First-principles data

Crystal	Space group	Case	Theory	Result
CrP₄ (chromium tetraphosphide)	C2/c	-	PBEsol+SOC	DOS within ~0.4 eV of EF 0.310 states/eV per atom
Ni2C	I4/mcm	-	SCAN	DOS within ~0.4 eV of EF 0.479 states/eV per atom
V3Ir5	Amm2	Ag substituting for Ir (site 2 of 3), 1 in 20	DFT-HSE06	DOS within ~0.4 eV of EF 0.527 states/eV per atom
Fe₂NiP	P1	-	DFT-r2SCAN	DOS within ~0.4 eV of EF 0.617 states/eV per atom; electron spin polarization in an energy window around EF -46.88 %; maximum site-projected spin moment 2.747 Bohr magnetons